First-principles data

Experimentally, MnNb3S6 (P6322) has a resistivity of 150 μΩ cm (298 K, layered crystal). According to GGA-PBEsol, MnNb3S6 (manganese niobium sulfide) (P6322) has a resistivity at 300 K (a) of 76 μΩ cm and a resistivity at 300 K (c) of 130 μΩ cm.